Q: What does ωB97M-V/SMD//B3LYP-D4 with no outer waters give for aqueous-phase [Fe(NH3)2(H2O)4]3+ (octahedral, sextet)?
A: The Wiberg bond index between Fe and coordinated ammonia is 0.32, the smallest WBI between Fe and a coordinated water molecule is 0.22 and the largest Fe–water Wiberg bond order is 0.25.